First-principles data

crystal & space group & system & method & remark & density of states N(E) averaged over approximately E_F ± 0.4 eV [states/eV per atom] \\
\hline
Sn4S5SeTe2 & Cm & +4.5% biaxial strain in the (010) plane & GGA-PBEsol & doubtful: the average over energy may be far from the value at the Fermi level itself, and can even change the other way & 0.176 \\